{"compound": "Ca1 In2 Pt1", "space_group": "Cmcm, No. 63", "method": "BLYP", "remark": "doubtful: it includes the strain energy of another functional's geometry", "formation energy [eV per atom]": -0.69}